According to r2SCAN, hexagonal Sc2NbGaC2 (scandium niobium gallium carbide) (#194) has a net magnetization of 0.00 μB per atom.
According to r2SCAN, Ga7AlO12 (P-1) has a net magnetization of 0.00 μB per atom.
According to r2SCAN+rVV10, tetragonal As1 In2 Sb1 (#115) has a net magnetization of 0.00 μB per atom.
At the HSE06+D3 level, rhombohedral Ba1 Se1 Sr1 Te1 (#160) shows a net magnetization of 0.00 μB per atom.
At the r2SCANh level, monoclinic N24 P7 Tc1 Zn16 (#6) (remark: the magnetic order is undecided) shows a net magnetization of 0.04 μB per atom.
According to r2SCAN+rVV10, triclinic Cs4 S7 Sb4 Te1 (#2) has a net magnetization of 0.00 μB per atom.
According to r2SCAN+rVV10, orthorhombic BaHfSe3 (barium hafnium selenide) (#62) has a net magnetization of 0.00 μB per atom.
At the r2SCAN+rVV10 level, tetragonal Ti3Au2ZnGa6 intermetallic (#123) shows a net magnetization of 0.00 μB per atom.